Simulation summary

Ti₇As₂S₂ (Imm2), neutral Ti vacancy (3-fold site), calculated in a cell of 33 atoms by r2SCAN → density of states within about 0.4 eV of the Fermi level 0.709 states/eV per atom
Ag₆Al (C2/m) by r²SCAN+SOC → density of states within about 0.4 eV of the Fermi level 0.260 states/eV per atom
Au₈Ga₂Sb (C2/m) by rev-vdW-DF2 → density of states within about 0.4 eV of the Fermi level 0.294 states/eV per atom
CrRu₂Sn (R3̄m) by PBEsol → density of states within about 0.4 eV of the Fermi level 0.516 states/eV per atom, largest spin moment on one atom 2.328 μB
Fr₂CrSe₂ (Ibam), substitutional In on the Cr site, on 1 of 6 sublattice sites by PBEsol → density of states within about 0.4 eV of the Fermi level 0.421 states/eV per atom, spin polarisation near the Fermi level 94.88 %, net spin moment of the cell 20.98 μB, largest spin moment on one atom 3.676 μB
Ir2PtNiAl4 (P4mm), Zn substituting for Ir (8-fold site), 1 in 8 by PBEsol → density of states within about 0.4 eV of the Fermi level 0.306 states/eV per atom
WSnS2Se2 (P-6m2) by BEEF-vdW (remark: doubtful: it relaxed to a cell whose proportions differ from the given one's by over 8%) → density of states within about 0.4 eV of the Fermi level 0.358 states/eV per atom
CaMg₆Zn₆ (P6/mmm) by HSE06 → density of states within about 0.4 eV of the Fermi level 0.275 states/eV per atom